Computed values

* intermetallic Fe4Pd3Pt9 (R3m): r²SCAN shear modulus of elasticity 90 GPa, E-modulus 239 GPa
* FePO4 (P-1): r²SCAN+U shear modulus of elasticity 35 GPa, E-modulus 91 GPa
* strontium cobalt oxide (Sr2CoO4) (P2_1/c): r²SCAN shear modulus of elasticity 40 GPa, E-modulus 105 GPa
* MgNb2N4 (Fd-3m): r²SCAN shear modulus of elasticity 110 GPa, E-modulus 280 GPa
* intermetallic Ta3Ni9Al4 (Pm-3m): r²SCAN shear modulus of elasticity 73 GPa, E-modulus 194 GPa
* niobium vanadium sulfide (Nb2VS4) (Pmma): r²SCAN+rVV10 shear modulus of elasticity 81 GPa, E-modulus 195 GPa
* beta-MnO2 (P42/mnm): r²SCAN+U shear modulus of elasticity 118 GPa, E-modulus 306 GPa
* platinum germanide (Pt3Ge2) (Cmcm): r²SCAN shear modulus of elasticity 54 GPa, E-modulus 149 GPa
* Si3O4N2H2 (I-42m): r²SCAN+rVV10 shear modulus of elasticity 28 GPa, E-modulus 61 GPa
* Li3PO4 (Pnma): r²SCAN shear modulus of elasticity 44 GPa, E-modulus 111 GPa
* holmium iridium boride (HoIr3B) (Pm-3m): r²SCAN shear modulus of elasticity 117.7 GPa
* cobalt oxide (Co2O3) (R-3c): r²SCAN+U shear modulus of elasticity 172 GPa, E-modulus 428 GPa
* Ti2Co3RuIn2 (Pn-3m): r²SCAN shear modulus of elasticity 80 GPa, E-modulus 206 GPa
* PbGe2O6 (P321): r²SCAN shear modulus of elasticity 98 GPa, E-modulus 253 GPa
* LiPbNdIrO6 (Pc): r²SCAN shear modulus of elasticity 45 GPa, E-modulus 118 GPa
* bismuth tungsten oxide (BiWO4) (C2/m): r²SCAN+U shear modulus of elasticity 66 GPa, E-modulus 165 GPa
* Lu2CuO4 (I4/mmm): r²SCAN+U shear modulus of elasticity 63 GPa, E-modulus 168 GPa
* HgPd3Te4 (C2/m): r²SCAN+rVV10 shear modulus of elasticity 13 GPa, E-modulus 35 GPa
* Cu3(PO4)2 (P-1): r²SCAN+rVV10 shear modulus of elasticity 51 GPa, E-modulus 129 GPa
* AgSbTe (P-1): r²SCAN+rVV10 shear modulus of elasticity 11 GPa, E-modulus 29 GPa
* zinc titanium vanadium nitride (Zn9Ti3V4N16) (P-4): r²SCAN shear modulus of elasticity 64 GPa, E-modulus 171 GPa
* titanium niobium carbide (TiNb5C4) (C2/m): r²SCAN shear modulus of elasticity 115 GPa, E-modulus 296 GPa
* beryllium manganese fluoride (BeMnF6) (P2_1/c): r²SCAN shear modulus of elasticity 20 GPa, E-modulus 44 GPa
* GeSi2O6 (P42/mnm): r²SCAN shear modulus of elasticity 196 GPa, E-modulus 480 GPa
* zinc manganese oxide (ZnMnO2) (I-42d): r²SCAN shear modulus of elasticity 30 GPa, E-modulus 84 GPa
* CrPoI (C2/m): r²SCAN+rVV10 shear modulus of elasticity 14 GPa, E-modulus 35 GPa
* barium lanthanum iron oxide (BaLaFe3O7) (Cmm2): r²SCAN+U shear modulus of elasticity 35 GPa, E-modulus 94 GPa
* thallium bismuth selenide (TlBiSe2) (P6_3/mmc): r²SCAN+rVV10 shear modulus of elasticity 20 GPa, E-modulus 52 GPa
* Cd2OTe (I-42d): r²SCAN shear modulus of elasticity 15 GPa, E-modulus 41 GPa
* strontium cadmium oxide (SrCd2O3) (C2/m): r²SCAN shear modulus of elasticity 49 GPa, E-modulus 131 GPa
* V3CrGa2N2 (P3m1): r²SCAN shear modulus of elasticity 114 GPa, E-modulus 277 GPa
* intermetallic Na2CoSn5 (C2): r²SCAN shear modulus of elasticity 19 GPa, E-modulus 49 GPa